Simulation summary

A neutral O monovacancy (next to 3 Al and 1 Cd) in Al4CdZnO8 (F-43m) (vs. pure elements, 28 atoms/cell) was studied in DFT-PBE, where its formation enthalpy equals 4.21 eV. A neutral O vacancy (site 1 of 3) in Ta2O5 (Pbam) (28-atom cell, O-rich) was studied in AM05 (remark: doubtful: it includes the strain energy of another functional's geometry), where its formation enthalpy equals 6.27 eV. Within DFT-PBE, a neutral N monovacancy (site 6 of 8) in GeSi5N8 (Pm) (vs. pure elements, 28 atoms/cell) is found to have a formation enthalpy of 5.36 eV. Within DFT-r2SCAN, a neutral Ti monovacancy in Ga3Ti2Hf3 (P63/mcm) (vs. pure elements, 32 atoms/cell) (remark: doubtful: it includes the strain energy of another functional's geometry) is found to have a formation enthalpy of 3.42 eV. Within DFT-r2SCAN, a neutral In monovacancy (site 2 of 2) in AlGa3In2As6 (Cm) (vs. pure elements, 36 atoms/cell) (remark: doubtful) is found to have a formation enthalpy of 3.30 eV. A neutral Si antisite on the C site in Si2CO6 (C2) (vs. pure elements, 36 atoms/cell) was studied in SevenNet-0 (machine-learned potential), where its formation enthalpy equals -5.25 eV. A neutral Sc monovacancy (site 2 of 2) in Ga2AlSc3N6 (C2/m) (vs. pure elements, 36 atoms/cell) was studied in DFT-PBE, where its formation enthalpy equals 8.07 eV. Within PET-MAD-S 1.6 (machine-learned potential), a neutral As vacancy in Ga2AsSb (P3m1) (36-atom cell, from the pure elements) is found to have a formation enthalpy of 2.94 eV.